Calculated properties

[HSE06+D3] ZnTe [R-3m], sheet, 1 layer: cleavage energy Ecl = 0.21 J/m^2
[AM05] Y3IrCu2Al3 [P-62m]: cell volume per atom = 18.8 A^3/atom
[DFT-PBEsol] ZrCo4Au [F-43m]: DOS near EF (about ±0.4 eV) = 1.263 states/eV per atom, spin polarization ratio near the Fermi energy = -64.51 %, largest atomic spin magnetic moment = 1.338 Bohr magnetons
[hybrid DFT (HSE06)] RbMgSb [P4/nmm], (100)-oriented surface, 17.0 Å thin film: ⟨dNN⟩ = 3.139 Å, film thickness (nucleus to nucleus) = 14.99 Å, smallest interatomic separation = 2.767 Å
[DFT (r2SCAN)] MnFe2Co8Ni [Cmm2], (010) surface, 10.5 Å film: magnetization M = 2.02 μB per atom
[MACE-MPA-0 (machine-learned potential)] Na₂TaNbO₆ [R3]: G_VRH = 57.57 GPa, isotropic Young's modulus in the Voigt–Reuss–Hill (VRH) scheme = 147.2 GPa, maximum zone-centre phonon frequency ω_max of the modelled cell = 905.9 cm⁻¹, Poisson's ratio νH in the Hill approximation = 0.278, polycrystalline longitudinal sound velocity = 5.802 km/s, polycrystalline shear wave velocity = 3.216 km/s
[DFT-PBEsol] BaY₂Ag₃ [P4/mmm]: cell volume per atom = 25.5 A^3/atom
[DFT (LDA)] SrTiN2 [P4/nmm], (100) surface, 17.3 Å film: ionisation energy = 3.78 eV
[HSE12s] HfTi₂TaS₂Te₅Se [Pm] (remark: doubtful: it includes the strain energy of another functional's geometry): mixing energy relative to Hf₃TaS₂Te₅Se and Ti₃TaS₂Te₅Se in the Pm structure = -9.468 meV atom⁻¹
[HSE06+D3] Ga₂Te₅ [Cmc2₁], isolated sheet, 1L nanosheet: conduction band minimum below the vacuum level = 3.75 eV
[hybrid DFT (HSE06)] RbBC₄N₄ [I4₁/a], Ge on the B site (Ge_B), sublattice concentration 1/4: total spin moment per cell = 1 Bohr magnetons
[DFT (r2SCAN)] Ti₂WCr₃ [P4/mmm]: elastic modulus C13 = 98.06 GPa, elastic modulus C33 = 233.1 GPa, elastic modulus C44 = 57.59 GPa, largest atomic spin magnetic moment = 2.348 Bohr magnetons, Poisson's ratio νH in the Hill approximation = 0.312, polycrystalline longitudinal sound velocity = 5.380 km/s
[DFT-PBEsol] Pt₁₂PdIn₃ [P4/mmm], Mg on the In site (Mg_In) (site 1 of 2), sublattice concentration 1/6: DOS near EF (about ±0.4 eV) = 0.840 states/eV per atom
[r2SCAN+SOC] Mg₄Pt₅Al [P4/mmm], Ga on the Al site (Ga_Al), sublattice concentration 1/4 (remark: doubtful: it includes the strain energy of another functional's geometry): energy of substitution = 1.05 eV
[hybrid DFT (HSE06)] RhCo₄Al₅ [P4/mmm]: DOS near EF (about ±0.2 eV) = 0.227 states/eV per atom
[DFT-PBEsol] HgZnTe2 [P1], neutral Hg vacancy (site 2 of 3), 24-atom cell, from the pure elements: energy of formation = 1.39 eV